freestanding HfO2 membrane with (101) faces and 6 cation layers, derived from the tetragonal P42/nmc polymorph, indexed on a 3.6 × 3.6 × 5.2 Å cell, with 2 H2O taken up on each face, doped with 1 Al for Hf and 1 interstitial H per 45 Å² cell, dopants in the outermost cation layer at the face with the lower vacuum level before doping; r²SCAN+rVV10 (remark: not checked against measurements; the doped film is only metastable; sensitive to the arrangement of H); vacuum-level step of the doped film minus that of the undoped film (each as the originally higher-level face minus the other) 0.26 eV
a free-standing (101) film of 6 cation layers cut from tetragonal (P42/nmc) HfO2, indexed on a 3.6 × 3.6 × 5.2 Å cell, with 2 H2O taken up on each face, doped with 2 La for Hf and 1 O vacancy per 45 Å² cell, dopants in the middle layers; LDA on r²SCAN+rVV10 geometries (remark: not checked against measurements; the doped film is only metastable; sensitive to the arrangement of H; its sign can depend on which middle layer the dopants took); vacuum-level step of the doped film minus that of the undoped film (each as the originally higher-level face minus the other) -0.56 eV
(0001) slab in vacuum with 7 cation layers cleaved from bulk wurtzite GaN (space group P6_3mc), 2×2 cell, 3 pairs of OH⁻ (+ face) and H⁺ (− face), 1 Ga → Sc per 35 Å² cell, dopants in the outermost cation plane at the − face; r²SCAN on r²SCAN+rVV10 geometries (remark: not checked against measurements; sensitive to the arrangement of H); change in E_vac(positive polar face) − E_vac(negative polar face) due to doping -0.06 eV
unsupported 6-cation-layer (001) slab cleaved from ferroelectric o-ZrO2 (Pca21), polar c axis, 1×2 cell, 2 OH⁻ on the P+ face and 2 H⁺ on the P− face, 2 Sc_Zr + 1 V_O per 53 Å² cell, Sc in the outermost cation layer of the P+ face; r²SCAN on r²SCAN+rVV10 geometries (remark: not checked against measurements; includes a lasting rearrangement of the host; sensitive to the arrangement of H); change in E_vac(positive polar face) − E_vac(negative polar face) due to doping 0.14 eV